Simulation summary

At the PBEsol+DMFT level, monoclinic MoWS<sub>2</sub>Se<sub>2</sub> [P2/m, #10] shows a largest lasting magnetic moment of any d shell in the paramagnetic regime of 0.000 μB and a maximum short-time (τ = 0) d-shell moment of 1.728 μB. According to PBEsol+DMFT, a neutral O vacancy (4-fold site) in CaFeO3 [Pnma] (40-atom cell) has a largest lasting magnetic moment of any d shell in the paramagnetic regime of 4.235 μB and a maximum short-time (τ = 0) d-shell moment of 4.324 μB. According to PBEsol+DMFT, P<sub>N</sub> (next to 4 Hf, 1 V and 1 W) in tetragonal WV<sub>2</sub>HfN<sub>2</sub> [P4mm, #99] (25% P doping) has a largest lasting magnetic moment of any d shell in the paramagnetic regime of 0.347 μB and a maximum short-time (τ = 0) d-shell moment of 1.885 μB. According to PBEsol+DMFT, Ca7CuPt2O12 [C2] has a largest lasting magnetic moment of any d shell in the paramagnetic regime of 0.858 μB and a maximum short-time (τ = 0) d-shell moment of 0.943 μB. According to PBEsol+DMFT, corundum-type Ti2O3 [R-3c] has a largest lasting magnetic moment of any d shell in the paramagnetic regime of 0.164 μB and a maximum short-time (τ = 0) d-shell moment of 1.329 μB. At the PBEsol+DMFT level, cubic SnIrRuMg [F-43m, #216] shows a largest lasting magnetic moment of any d shell in the paramagnetic regime of 0.044 μB and a maximum short-time (τ = 0) d-shell moment of 1.362 μB. According to PBEsol+DMFT, a (100)-oriented film of RhIr<sub>8</sub> (roughly 8 Å in thickness, a {110} face of the cubic parent, outermost iridium substituted with gold) has a largest lasting magnetic moment of any d shell in the paramagnetic regime of 0.151 μB, a maximum short-time (τ = 0) d-shell moment of 1.270 μB and a m*/m<sub>band</sub> of 1.032. At the PBEsol+DMFT level, Ti5MnIr6 [Immm] shows a largest lasting magnetic moment of any d shell in the paramagnetic regime of 2.139 μB and a maximum short-time (τ = 0) d-shell moment of 2.789 μB. At the PBEsol+DMFT level, monoclinic TiWZr<sub>2</sub>Te<sub>8</sub> [C2/m, #12] shows a largest lasting magnetic moment of any d shell in the paramagnetic regime of 0.120 μB, a maximum short-time (τ = 0) d-shell moment of 1.566 μB and a m*/m<sub>band</sub> of 1.028. According to PBEsol+DMFT, a (0001) slab of rhombohedral Ga<sub>2</sub>CoFe<sub>4</sub> [R-3m, #166] (5.8-Å-thick slab) has a largest lasting magnetic moment of any d shell in the paramagnetic regime of 2.431 μB and a maximum short-time (τ = 0) d-shell moment of 2.647 μB. According to PBEsol+DMFT, tetragonal Ni<sub>2</sub>CoFe<sub>2</sub>Mn [P4/mmm, #123] has a largest lasting magnetic moment of any d shell in the paramagnetic regime of 2.131 μB and a maximum short-time (τ = 0) d-shell moment of 2.766 μB. According to PBEsol+DMFT, neutral S<sub>i</sub> in hexagonal CrY<sub>3</sub>BeS<sub>7</sub> [P6<sub>3</sub>, #173] (supercell of 24 atoms) (remark: not the ground state) has a largest lasting magnetic moment of any d shell in the paramagnetic regime of 3.001 μB and a maximum short-time (τ = 0) d-shell moment of 3.239 μB. At the PBEsol+DMFT level, F substituting for O (site 2 of 4) in Ba2MnO3 [C2/c] (1 in 12) (remark: not the ground state) shows a largest lasting magnetic moment of any d shell in the paramagnetic regime of 4.759 μB and a maximum short-time (τ = 0) d-shell moment of 4.784 μB. At the PBEsol+DMFT level, Si<sub>Mo</sub> in wolframite-type MoNiO<sub>4</sub> [P2/c, #13] (on 1 of 4 sublattice sites) (remark: not the ground state) shows a largest lasting magnetic moment of any d shell in the paramagnetic regime of 1.750 μB and a maximum short-time (τ = 0) d-shell moment of 1.835 μB. According to PBEsol+DMFT, Zr2TiMnS6 [R3] has a largest lasting magnetic moment of any d shell in the paramagnetic regime of 4.002 μB and a maximum short-time (τ = 0) d-shell moment of 4.102 μB. According to PBEsol+DMFT, tetragonal Cr<sub>5</sub>Nb<sub>3</sub>N<sub>4</sub> [P4mm, #99] has a largest lasting magnetic moment of any d shell in the paramagnetic regime of 2.459 μB and a maximum short-time (τ = 0) d-shell moment of 2.920 μB. At the PBEsol+DMFT level, monoclinic Ni<sub>5</sub>S<sub>8</sub> [C2/m, #12] shows a largest lasting magnetic moment of any d shell in the paramagnetic regime of 0.195 μB, a maximum short-time (τ = 0) d-shell moment of 1.084 μB and a m*/m<sub>band</sub> of 1.356. At the PBEsol+DMFT level, orthorhombic Nb<sub>2</sub>BaNaO<sub>6</sub> [Cmmm, #65] shows a largest lasting magnetic moment of any d shell in the paramagnetic regime of 0.102 μB and a maximum short-time (τ = 0) d-shell moment of 1.423 μB. At the PBEsol+DMFT level, neutral B<sub>i</sub> in cubic AlNi<sub>7</sub> [Fm-3m, #225] (supercell of 32 atoms) shows a largest lasting magnetic moment of any d shell in the paramagnetic regime of 0.237 μB and a maximum short-time (τ = 0) d-shell moment of 1.055 μB. At the PBEsol+DMFT level, rhombohedral Cu<sub>3</sub>Ti<sub>3</sub>S<sub>8</sub> [R-3m, #166] shows a largest lasting magnetic moment of any d shell in the paramagnetic regime of 0.043 μB, a maximum short-time (τ = 0) d-shell moment of 1.461 μB and a m*/m<sub>band</sub> of 1.039. According to PBEsol+DMFT, Ti substituting for Ga in β-GaSe [P63/mmc] (1 in 16) has a largest lasting magnetic moment of any d shell in the paramagnetic regime of 0.894 μB and a maximum short-time (τ = 0) d-shell moment of 1.598 μB. According to PBEsol+DMFT, rhombohedral Ga<sub>3</sub>Cd<sub>3</sub>V [R-3m, #166] has a largest lasting magnetic moment of any d shell in the paramagnetic regime of 0.522 μB, a maximum short-time (τ = 0) d-shell moment of 2.138 μB and a m*/m<sub>band</sub> of 1.299. At the PBEsol+DMFT level, monoclinic Al<sub>3</sub>Nb<sub>2</sub> [C2/m, #12] shows a largest lasting magnetic moment of any d shell in the paramagnetic regime of 0.079 μB, a maximum short-time (τ = 0) d-shell moment of 1.733 μB and a m*/m<sub>band</sub> of 1.085. At the PBEsol+DMFT level, cubic W<sub>3</sub>Nb [Fm-3m, #225] shows a largest lasting magnetic moment of any d shell in the paramagnetic regime of 0.016 μB, a maximum short-time (τ = 0) d-shell moment of 1.694 μB and a m*/m<sub>band</sub> of 1.017.